Computed values

When an N atom (in C2H6N; bonded to 2 C, and to Si of the surface) of reacted Sn(NMe2)4 (split into C7H21N3Sn (with CH3 from the slab, with no bond to the surface) and C2H6N (on Si)) on α-cristobalite SiO2(101) surface with 4.9 Si-CH3 groups per nm² (coverage 0.61 × 10¹⁴ cm⁻²) is calculated with PBEsol ΔSCF on r2SCAN+rVV10 geometries (remark: not checked against measurements; other products may be lower), the XPS chemical shift of N 1s relative to nitrogen bonded to 2 C and Sn in gaseous tetrakis(dimethylamino)tin is -0.33 eV.
We ran PBEsol ΔSCF on r2SCAN+rVV10 geometries on an N atom (in BCl2H5HfN3; bonded to 2 H and Hf) of the adsorbed product of the step Hf-N-H* + BCl3 → Hf-N-BCl2* + HCl (earlier: HfCl4 binds at N-H and loses Cl as HCl, then NH3 replaces the grafted group's Cl with NH2, releasing HCl (three times)) on β-Si3N4(0001) surface with 6.0 NH2 and 6.0 NH groups per nm² (coverage 0.67 × 10¹⁴ cm⁻²) (remark: not checked against measurements; the product may have lower forms) and found that its N 1s BE shift from N with 3 bonded H neighbors in NH3 vapor is -4.60 eV.